Computed values

BEEF-vdW gives hexagonal Ti2TaZn6 [P6/mmm, No. 191] a N(E) within ~0.4 eV of EF of 0.712 states/eV per atom.

DFT (r2SCAN) predicts that Vac_Ba^{×} in orthorhombic Ba2Rh5Ge4 [Fmmm, No. 69] (33-atom supercell) has a N(E) within ~0.4 eV of EF of 0.373 states/eV per atom.